MACE-MPA-0+D3(BJ) (machine-learned potential) run on rhombohedral La2Te2S (space group R-3m, rhombohedral), -3% (0001) biaxial strain finished: strain energy per atom = 8.176 meV atom⁻¹, average of the two in-plane principal stresses (tension taken as positive) = -1.349 GPa
PBEsol run on tetragonal Mn5ZnGa4 (space group P4/mmm, tetragonal), +1.6% (001) biaxial strain (remark: doubtful) finished: strain energy per atom = 3.639 meV atom⁻¹
PET-MAD-S 1.6 (machine-learned potential) run on Ca2Ni3As (space group R-3m), +2.4% shear strain between [0001] and [11-20] finished: strain energy per atom = 0.879 meV atom⁻¹, shear stress τ = 0.767 GPa
MACE-MPA-0 (machine-learned potential) run on distorted-rutile niobium dioxide (space group I41/a, tetragonal), +1% (001) biaxial strain finished: strain energy per atom = 2.100 meV atom⁻¹, average of the two in-plane principal stresses (tension taken as positive) = 2.731 GPa
SevenNet-l3i5 (machine-learned potential) run on rhombohedral YCuO3 (space group R-3c, rhombohedral), +1.6% (0001) biaxial strain finished: strain energy per atom = 5.257 meV atom⁻¹, average of the two in-plane principal stresses (tension taken as positive) = 4.779 GPa
PET-MAD-S 1.6 (machine-learned potential) run on tetragonal Hf5Te4 (space group I4/m, tetragonal), +0.5% (001) biaxial strain finished: strain energy per atom = 0.562 meV atom⁻¹, average of the two in-plane principal stresses (tension taken as positive) = 0.715 GPa
PBEsol run on monoclinic CdAl4As2P2S (space group Pm, monoclinic), -0.75% (001) biaxial strain finished: strain energy per atom = 1.291 meV atom⁻¹, average of the two in-plane principal stresses (tension taken as positive) = -1.186 GPa
MACE-MPA-0+D3(BJ) (machine-learned potential) run on rhombohedral Sb2Se2Te (space group R-3m, rhombohedral), uniaxial strain ε = -2% along [11-20] finished: strain energy per atom = 1.370 meV atom⁻¹, σ (uniaxial, tension positive) = -0.789 GPa
non-SCC DFTB (tight binding) run on orthorhombic tridymite (silica) (space group C2221, orthorhombic), uniaxially strained by +2% along [100], zero transverse strain finished: strain energy per atom = 1.072 meV atom⁻¹, σ (uniaxial, tension positive) = 1.246 GPa
r2SCAN run on enargite-type copper selenophosphate, -2% (001) biaxial strain finished: strain energy per atom = 7.899 meV atom⁻¹, average of the two in-plane principal stresses (tension taken as positive) = -3.027 GPa
r2SCAN+D3(BJ) run on SbAlCl6 (space group C2/m), +1% biaxial strain in the (010) plane finished: strain energy per atom = -0.016 meV atom⁻¹, average of the two in-plane principal stresses (tension taken as positive) = 0.110 GPa
PET-OMAD-S (machine-learned potential) run on Si (space group Ia-3), +1.5% uniaxial strain along [110] finished: strain energy per atom = 1.191 meV atom⁻¹, σ (uniaxial, tension positive) = 1.442 GPa
SevenNet-0 (machine-learned potential) run on rhombohedral Tl3AsS3 (space group R3m, rhombohedral), +1.6% (0001) biaxial strain (remark: doubtful: it relaxed to a cell whose proportions differ from the given one's by over 8%) finished: strain energy per atom = 0.316 meV atom⁻¹, average of the two in-plane principal stresses (tension taken as positive) = 0.119 GPa
SevenNet-0 (machine-learned potential) run on trigonal BaNbP2O8 (space group P-3m1, trigonal), shear strain of +2.25% between the [0001] and [1-100] directions finished: strain energy per atom = 0.296 meV atom⁻¹, shear stress τ = 0.261 GPa
PET-OMat-S (machine-learned potential) run on Pb2CoTeO6 (space group R-3), +1.2% uniaxial strain along [0001] finished: strain energy per atom = 0.851 meV atom⁻¹, σ (uniaxial, tension positive) = 1.729 GPa
MACE-MPA-0 (machine-learned potential) run on AlSiSb (space group P3m1), +3% biaxial strain in the (11-20) plane, other dimensions held finished: strain energy per atom = 19.25 meV atom⁻¹, average of the two in-plane principal stresses (tension taken as positive) = 3.590 GPa
PET-MAD-S 1.6 (machine-learned potential) run on monoclinic SrCF (space group C2/m, monoclinic), -4.5% biaxial strain parallel to (001), zero out-of-plane strain finished: strain energy per atom = 34.03 meV atom⁻¹, average of the two in-plane principal stresses (tension taken as positive) = -7.526 GPa
PET-OMat-S (machine-learned potential) run on rhombohedral Ba2BiBr (space group R-3m, rhombohedral), -3% (0001) biaxial strain finished: strain energy per atom = 10.29 meV atom⁻¹, average of the two in-plane principal stresses (tension taken as positive) = -1.238 GPa
PBEsol run on orthorhombic-I HfO2 (space group Pbca), +1% uniaxial strain along [100] finished: strain energy per atom = 1.043 meV atom⁻¹, σ (uniaxial, tension positive) = 3.341 GPa
PBEsol run on Cd3MgS2Se2 (space group Cmmm), -0.5% uniaxial strain along [010] finished: strain energy per atom = 0.224 meV atom⁻¹, σ (uniaxial, tension positive) = -0.571 GPa
r2SCAN+D3(BJ)-ATM run on monoclinic C6HF5O (space group Cc, monoclinic), uniaxial strain ε = -2% along [100] finished: strain energy per atom = 0.179 meV atom⁻¹, σ (uniaxial, tension positive) = -0.234 GPa
optPBE-vdW run on tetragonal CdZnGe2As4 (space group I-4, tetragonal), uniaxial strain ε = +1.6% along [001] finished: strain energy per atom = 0.982 meV atom⁻¹, σ (uniaxial, tension positive) = 0.785 GPa
PBEsol run on monoclinic Cd5ZnS2Te4 (space group Cm, monoclinic), +3% (001) biaxial strain (remark: doubtful: two programs disagree under PBEsol) finished: strain energy per atom = 12.46 meV atom⁻¹
rVV10 run on C8H8OS2 (space group P-1), +1.5% biaxial strain in the (001) plane finished: strain energy per atom = 0.265 meV atom⁻¹, average of the two in-plane principal stresses (tension taken as positive) = 0.347 GPa
r2SCAN run on monoclinic La3AsS3 (space group P21/m, monoclinic), uniaxial strain ε = -1.6% along [001] finished: strain energy per atom = 1.791 meV atom⁻¹, σ (uniaxial, tension positive) = -1.235 GPa
MACE-MPA-0 (machine-learned potential) run on orthorhombic RbScGaF7 (space group Amm2, orthorhombic), uniaxially strained by +2.4% along [001], zero transverse strain finished: strain energy per atom = 2.283 meV atom⁻¹, σ (uniaxial, tension positive) = 2.044 GPa
r2SCAN run on chalcopyrite zinc tin antimonide, uniaxial strain ε = +1.5% along [100] finished: strain energy per atom = 1.075 meV atom⁻¹, σ (uniaxial, tension positive) = 0.741 GPa
PBEsol run on tetragonal Rb2GeClBr5 (space group I4mm, tetragonal), +2.4% biaxial strain parallel to (001), zero out-of-plane strain finished: strain energy per atom = 2.626 meV atom⁻¹, average of the two in-plane principal stresses (tension taken as positive) = 0.577 GPa
CHGNet 0.3.0 (machine-learned potential) run on orthorhombic TaCoNi2 (space group Amm2, orthorhombic), +3% (001) biaxial strain finished: strain energy per atom = 11.27 meV atom⁻¹, average of the two in-plane principal stresses (tension taken as positive) = 5.218 GPa
MACE-MPA-0 (machine-learned potential) run on tetragonal CrRh4 (space group I4/m, tetragonal), -3% (001) biaxial strain finished: strain energy per atom = 34.50 meV atom⁻¹, average of the two in-plane principal stresses (tension taken as positive) = -14.12 GPa
HSE06 run on khatyrkite (Al2Cu), uniaxially strained by -2.25% along [100], zero transverse strain finished: strain energy per atom = 4.623 meV atom⁻¹, σ (uniaxial, tension positive) = -4.372 GPa
PET-OMat-S+D3(BJ) (machine-learned potential) run on tetragonal CsK2RhO2 (space group I4/mmm, tetragonal), +1% (001) biaxial strain finished: strain energy per atom = 0.781 meV atom⁻¹, average of the two in-plane principal stresses (tension taken as positive) = 0.525 GPa